Compound, Space group, Case, Method, Volume per atom [Å^3/atom]
Ge5SiN8, "I-4, tetragonal", -1.5% biaxial strain in the (100) plane, GGA-PBEsol, 11
Al5P4As, "Imm2, orthorhombic", -, GGA-PBE, 21